Task: estimate the HSE12s result for TiAl3-type Pd3In (I4/mmm).
Answer: lowest zone-center optical phonon frequency (negative if imaginary) 133.1 cm⁻¹

Task: estimate the r²SCAN result for InAlTe2 (I4/mcm).
Answer: lowest zone-center optical phonon frequency (negative if imaginary) -34.60 cm⁻¹